trigonal Hf$_{2}$Ag$_{3}$B$_{3}$ (P$\bar{3}$m1)
functional: DFT (r2SCAN)
average volume per atom: 13.8 Å^3/atom

tetragonal Sr$_{2}$Cu$_{3}$Co$_{2}$N$_{3}$ (P4$_{2}$/mmc)
functional: DFT (r2SCAN)
average volume per atom: 14.9 Å^3/atom

tetragonal Y$_{2}$Co$_{2}$Se$_{5}$ (P4$_{2}$/nmc)
functional: r2SCAN+rVV10
total magnetic moment per atom: 0.00 μB/atom

Mn2Pd2B (P4/mmm), (212) surface
functional: DFT (r2SCAN)
surface energy σ: 1.08 J m-2

orthorhombic VOI (Pmmn)
functional: r2SCAN+rVV10
total magnetic moment per atom: 0.00 μB/atom

cubic Ti$_{4}$Mn$_{2}$C (Fd$\bar{3}$m)
functional: DFT (r2SCAN)
bulk elastic modulus: 125 GPa

cubic ReTc$_{3}$ (111) (Pm$\bar{3}$n)
functional: DFT-PBEsol
surface energy σ: 3.18 J m-2

GaSe (Iba2), (010) surface
functional: r2SCAN+rVV10
ionisation energy: 5.50 eV
expt.: GaSe (phase not stated): ionisation energy = 5.4 eV